Simulation summary

Crystal, Case, Functional, Result
nitrogen atom adsorbed on the (100) surface of rhodium, "1.7 × 10¹⁴ N atoms/cm², lowest-energy position", rev-vdW-DF2, "smallest of the three nitrogen vibration frequencies in the rigid-lattice approximation 344 cm⁻¹; N vib. freq. (fixed host, 2nd highest of 3 modes) 349 cm⁻¹; frozen-host frequency of the hardest of the three vibrational modes of the nitrogen atom 358 cm⁻¹"
transition state for N diffusion into Ir(111), "the most weakly bound atom of an adsorbed layer of 10.3 N atoms/nm² (6 per cell), with the others left on the surface, between its most stable site up to 2.15 Å deep and that 2.15 to 4.3 Å deep", rev-vdW-DF2, "N local-mode frequency, lower of two normal to the migration path, host frozen 546 cm⁻¹; vibrational wavenumber of N in the frozen host (upper of two modes normal to the path) 808 cm⁻¹"